First-principles data

r2SCAN on r2SCAN+rVV10 geometries predicts that a surface Si atom (bonded to 3 N, and to C of the adsorbate; 0.2 Å below the adsorbate-free surface's top heavy atom) beside intact adsorbed AlMe2(OiPr) on clean β-Si3N4(0001) surface (coverage 0.67 per nm²) (remark: the surface is metastable, as it has a lower form; at best metastable, as a reacted form is lower) has a ground-state Bader charge of Si of 3.00 e and a QTAIM charge of Si in the presence of the core hole, including the hole's charge of 2.76 e.